{"compound": "InGaSeTe", "space_group": "P3m1, #156", "system": "neutral missing Ga atom (next to 1 Ga and 3 Se), 32-atom host supercell, chemical potentials taken from the elemental phases", "method": "PBE+D3(BJ)", "formation energy [eV]": 2.1}
{"compound": "SiGe", "space_group": "Amm2, #38", "system": "(010) face, hydrogen-terminated film, 9.9 Å thick", "method": "DFT (PBE)", "ionization potential [eV]": 4.5}
{"compound": "CrB₄", "space_group": "Immm, #71", "system": "(110) face, d_slab = 9.7 Å", "method": "DFT (PBEsol)", "remark": "doubtful", "surface energy [J/m2]": 2.7}
{"compound": "YSc₂N₃", "space_group": "Immm, #71", "method": "DFT (PBE)", "remark": "doubtful", "lowest optical phonon at the zone centre (negative if imaginary) [cm⁻¹]": 109.4}
{"compound": "In₄AlSb₅", "space_group": "R3m, #160", "system": "(112̄0) face, d_slab = 9.1 Å", "method": "vdW-DF2", "remark": "doubtful: it includes the strain energy of another functional's geometry", "surface energy [J/m2]": 0.3}
{"compound": "V₂TaMoC₄", "space_group": "C2/m, #12", "system": "(010) face, d_slab = 6.0 Å", "method": "DFT (PBEsol)", "surface energy [J/m2]": 3.2}
{"compound": "HfZr₂Se₆", "space_group": "R3̄, #148", "system": "atomically thin sheet, thickness 1 layer", "method": "HSE06@PBE", "ionization potential [eV]": 6.0}
{"compound": "NiAs-type MnSb", "space_group": "P6₃/mmc, #194", "system": "(101̄0) face, d_slab = 7.1 Å", "method": "DFT (PBE)", "mean distance to the nearest neighbour [Å]": 2.700, "distance between the film's outermost nuclei [Å]": 5.923, "shortest distance between two atoms [Å]": 2.676}
{"compound": "Bi₄O₄TeSe", "space_group": "Cmmm, #65", "method": "DFT (PBE)", "computed band gap [eV]": 0.2}
{"compound": "ZrWN₂", "space_group": "P6̄m2, #187", "system": "neutral missing Zr atom, 32-atom host supercell, chemical potentials taken from the elemental phases", "method": "BLYP", "remark": "doubtful: it includes the strain energy of another functional's geometry", "formation energy [eV]": 1.0}
{"compound": "Ti₄GaAl₃", "space_group": "Cmmm, #65", "system": "neutral missing Al atom (next to 3 Al, 1 Ga and 8 Ti), periodic cell with 32 atoms", "method": "DFT (PBEsol)", "density of states within about 0.4 eV of the Fermi level [states/eV per atom]": 0.889}
{"compound": "BaMg₂PbSb", "space_group": "Pmm2, #25", "method": "DFT (PBEsol)", "volume [Å³/atom]": 30}
{"compound": "MoW₃S₈", "system": "atomically thin sheet", "method": "GFN1-xTB (tight binding)", "remark": "doubtful: the cell and its end members may not have kept one structure", "energy of mixing from MoS2 and WS2 as such sheets [meV/atom]": -2.486}
{"compound": "Mo₂SSe₂Te", "space_group": "P3m1, #156", "system": "neutral Te interstitial, 24-atom host supercell, chemical potentials taken from the elemental phases", "method": "r2SCAN+rVV10", "remark": "doubtful: it includes the strain energy of another functional's geometry", "formation energy [eV]": 4.4}
{"compound": "ZnTe", "space_group": "P6₂22, #180", "experiment": "ZnTe (phase not stated): band gap 2.26 eV (300 K, direct; zincblende and wurtzite not distinguished)", "method": "HSE06@PBE", "computed widest gap near the Fermi level [eV]": 1.345, "computed gap between filled and empty levels [eV]": 1.345}
{"compound": "MoSeTe", "system": "atomically thin sheet", "method": "DFT (PBE)", "remark": "doubtful", "ionization potential [eV]": 5.5}
{"compound": "Nb₂C", "system": "(101̄0) thin film, around 8 angstroms thick, outermost niobium swapped out for titanium", "method": "DFT (PBE)", "magnetic moment [μB/atom]": 0.2}
{"compound": "HfTiN", "space_group": "Cmmm, #65", "method": "DFT (PBE)", "formation energy [eV/atom]": -1.4}
{"compound": "ScY₂AlO₆", "space_group": "P6̄m2, #187", "system": "(112̄0) face, d_slab = 5.3 Å", "method": "MACE-MPA-0 (machine-learned potential)", "surface energy [J/m2]": 1.1}
{"compound": "CdMnO2", "space_group": "C2/m", "system": "neutral Mn vacancy, 32-atom cell", "method": "DFT-LDA", "remark": "doubtful: the moment doesn't fit the electron count, so bands are partly filled on this k-mesh", "net spin moment of the cell [μB]": 5.506, "largest spin moment on one atom [μB]": 4.475}
{"compound": "laitakarite (Bi₄Se₃)", "system": "neutral Se-on-Bi antisite (next to 3 Bi and 3 Se), 28-atom simulation cell, Se-rich chemical potentials", "method": "r2SCAN+D3(BJ)", "remark": "doubtful: it includes the strain energy of another functional's geometry", "formation energy [eV]": -1.0}
{"compound": "wurtzite InSb", "space_group": "P63mc", "system": "(11-20) surface, 4.7 Å film", "experiment": "InSb (F-43m): ionisation energy 4.77 eV", "method": "PBE+D3", "ionization potential [eV]": 5.0}
{"compound": "wurtzite AlAs", "system": "(101̄0) face, d_slab = 14.0 Å", "method": "PBE+D3(BJ)", "remark": "doubtful: it includes the strain energy of another functional's geometry", "surface energy [J/m2]": 0.8}
{"compound": "TaV₃Nb₂N₆", "space_group": "P6̄, #174", "method": "PET-OMat-S (machine-learned potential)", "transverse speed of sound in a polycrystal [km/s]": 4.429, "elastic Debye temperature [K]": 667.4}